Ti3TaRu4 in P4/mmm, (110) surface, 6.5 Å film
functional: DFT (PBEsol)
D(E) averaged from about 0.2 eV below to about 0.2 eV above E_F: 0.784 states/eV per atom

HfNb2Sn in P21/m
functional: HSE12
D(E) averaged from about 0.2 eV below to about 0.2 eV above E_F: 0.500 states/eV per atom

ZrTiGe (10-10) surface in P-62m, 18.3 Å film
functional: DFT (r2SCAN)
D(E) averaged from about 0.2 eV below to about 0.2 eV above E_F: 0.787 states/eV per atom

V5W2Cr in I4/mmm, (100) surface, 4.2 Å film
functional: DFT (PBEsol)
remark: doubtful
D(E) averaged from about 0.2 eV below to about 0.2 eV above E_F: 1.596 states/eV per atom

PtCu6 in R-3m, (10-11) surface, 6.9 Å film
functional: hybrid DFT (HSE06)
D(E) averaged from about 0.2 eV below to about 0.2 eV above E_F: 0.241 states/eV per atom

LuAu3 (100) surface in Pmmn, 4.9 Å film
functional: BEEF-vdW
D(E) averaged from about 0.2 eV below to about 0.2 eV above E_F: 0.330 states/eV per atom

NbPtGe (001) surface in Pnma, 15.0 Å film
functional: hybrid DFT (HSE06)
D(E) averaged from about 0.2 eV below to about 0.2 eV above E_F: 0.415 states/eV per atom

Rh3In in Pmmn, (100) surface, 9.0 Å film
functional: rMS-RPBEl
D(E) averaged from about 0.2 eV below to about 0.2 eV above E_F: 1.159 states/eV per atom